First-principles data

mBEEF predicts that hexagonal CsVI3 (10-10) (space group P63/mmc) (slab thickness = 20.7 Å) (remark: not the ground state; doubtful: it includes the strain energy of another functional's geometry) has a surface energy γ of 0.1 J/m2.